Computed values

optB86b-vdW gives vanadium aluminum oxide (VAlO3) [R-3, rhombohedral] (-1.5% biaxial strain in the (0001) plane) a spin polarization around the Fermi energy of 96.22 % and a largest atomic spin magnetic moment of 1.781 μB.

DFT-LDA gives chromium manganese selenide (CrMnSe2) [P-3m1, trigonal] (remark: not the ground state) a spin polarization around the Fermi energy of -10.91 %.

GGA-PBE gives Zr2VPd3Si3 [Amm2] (remark: doubtful) a spin polarization around the Fermi energy of 17.19 %.

PBE+D3(BJ) gives copper cadmium tin oxide (Cu2CdSnO4) [P-3m1, trigonal] (at 5 GPa) (remark: doubtful) a spin polarization around the Fermi energy of -58.00 %.